Task: estimate the r²SCAN with spin-orbit coupling result for NaSrCd₂GeBi (P2₁/m).
Answer: energy gap at the r²SCAN level with spin–orbit interaction 0.03 eV

Q: What does r²SCAN with spin-orbit coupling give for AuAgCa₂As₂ (Pmmn)?
A: The energy gap at the r²SCAN level with spin–orbit interaction is 0.00 eV.

Task: estimate the r²SCAN with spin-orbit coupling result for Sn₃InSb (Imm2).
Answer: energy gap at the r²SCAN level with spin–orbit interaction 0.00 eV